Computed values

formula, symmetry, case, functional, remark, result
amorphous Ga-Zn oxide (Ga:Zn = 1:2), -, "O atom (bonded to 1 Ga and 2 Zn at 1.82 to 1.95 Å), defect-free, quenched sample 3", LAK on r2SCAN geometries, such values missed their lab check; a learned potential made the glass, C_Q(¹⁷O) 5.10 MHz
"hydrogen interstitial defect in a-In-Ge-O, In/Ge = 5/1", -, -, HSE06 (relaxed in HSE06), a learned potential made the glass; not checked against measurements, "standard deviation across sites of the minimum activation energy for a single proton jump to another O, in the +1 charge state 0.28 eV"
CCCC adsorbate on a Sc/Si-terminated ScSi(010) slab (bulk axes c < a < b), -, -, RPBE//rev-vdW-DF2, the same calculation in rev-vdW-DF2 missed its lab check, formation energy relative to CH4(g) and H2(g) 7.56 eV
amorphous Ga-Zn oxide (Ga:Zn = 5:1), -, "Ga atom (bonded to 4 O; 3.21 Å from the defect) at interstitial H (charge -1; as H on metal; nearest metals Ga at 1.6 Å, Zn at 1.9 Å, Ga at 3.0 Å, Ga at 3.2 Å and Ga at 3.2 Å)", r²SCAN, "not checked against measurements; a learned potential made the glass; usually not the lowest form at this charge; without the cell's charged background, about 0.2 eV higher per unit of positive charge; with the core hole its sign may differ", initial-state Ga 1s core-level shift (CLS) from the mean Ga binding energy in the defect-free film 0.08 eV; initial-state Ga 1s core-level binding energy shift relative to the same atom in the defect-free structure -0.06 eV
MgO, Fm-3m, "Ga on Mg's site next to N on O's site, charge -1, spin 1/2, about C4v symmetry, nucleus: Ga with 1 N at 1.90 Å and 4 O at 2.22 Å, part of the defect and with the most spin", DD-PBE0 on HSE06 geometries, this charge is never the stable one, ⁶⁹Ga nuclear quadrupole coupling eQV_zz/h -68.1 MHz; net spin within the atom's Voronoi cell 0.422 electrons
SiC (carborundum), P6_3mc, "wurtzite phase, under pure shear stress on the (0001) plane in the [2-1-10] direction", RPBE, the same calculation in r2SCAN missed its lab check, "τ_ideal (true shear stress, first peak) 31.2 GPa"
Sn on Ga's site with added H near the interface of amorphous SiO2 on β-Ga2O3(-201), -, "interface 1, 2.6 Å deep in β-Ga2O3", HISS, one site in one model; includes a wider rearrangement of the stack; the same calculation in HSE06 missed its lab check, Fermi-level position of the +2/0 charge-state crossover above the β-Ga2O3 VBM 4.37 eV
"Si(GeH3)3–OH + H2O (aqueous Si–O cleavage, SiGe cluster model)", -, "associative pathway in pure water, 3 extra explicit H2O", r2SCAN-D4/SMD//B3LYP-D4, "this method missed its lab check; in ωB97M-V/SMD it lies below a neighboring minimum, so is no barrier from that side; the vibrations don't confirm a saddle", ΔG at 25 °C from the separated reactants to the first transition state (Si–O bond formation with hydrogen transfer) 72.2 kJ mol⁻¹
"La,V-codoped polar orthorhombic Hf0.5Zr0.5O2 (Pca2₁) with 9.38% La and 9.38% V on the cation sites", -, "stress-free, one Hf13Zr13La3V3O64 SQS, monodomain, 1 = long axis, 3 = polarization direction with fluorite as the nonpolar reference", PBEsol, not checked against measurements; the polar phase is strongly distorted; functionals disagree widely, piezoelectric tensor element e33 -2.25 C/m2
"InGaZnO4 (amorphous, quench rate = 3 K/ps)", -, "In atom (neighbours O at 2.10, 2.13, 2.18, 2.23 and 2.39 Å; nearest metal In at 3.17 Å; 2.09 Å from the defect) at an O vacancy holding one H (charge 0; as H on metal; the missing O was bonded to 2 In and 1 Zn; nearest metals In at 1.9 Å, In at 2.1 Å, Zn at 2.1 Å, Ga at 3.3 Å and Zn at 3.4 Å)", r²SCAN, not checked against measurements; a learned potential made the glass; it may ionize in a larger cell; this method's Ga and In couplings were 30 to 70% too small in two measured radicals; the isotropic part lacks core polarization; this form is never the stable one in HSE06, isotropic hyperfine interaction with the indium-115 nucleus 1574 MHz; smallest-magnitude principal value of the ¹¹⁵In hyperfine tensor 1544 MHz; principal ¹¹⁵In hyperfine coupling constant of intermediate magnitude 1546 MHz; largest-magnitude principal value of the ¹¹⁵In hyperfine tensor 1631 MHz
monoclinic zirconium(IV) oxide, -, "Hg substitutional on Zr (Hg_Zr), charge -1, spin 1/2, about C1 symmetry, nucleus: Zr with 7 O at 2.01 to 2.33 Å, 4.67 Å from the atom with the most spin", HSE06, this charge is never the stable one, e²qQ/h (⁹¹Zr) 20.9 MHz; asymmetry parameter η 0.86; net spin within the atom's Voronoi cell 0.004 electrons; s contribution to the site's PAW-sphere spin magnetisation 0.002 electrons; p-orbital spin population in the atom's PAW sphere 0.001 electrons; d-orbital spin population in the atom's PAW sphere 0.002 electrons
aqueous-phase addition reaction [WO4]²⁻ + C9H7NO → [WO3(C9H6NO)(OH)]²⁻, -, "ligand, in any protonation state: 8-hydroxyquinolinate", LC-ωPBE-D3(BJ)/SMD//B3LYP-D4 with no outer waters, "not checked against measurements, and ωB97M-V/SMD's mean absolute error on binding constants is 9.3 log units", log_10 K (25 °C) -2.0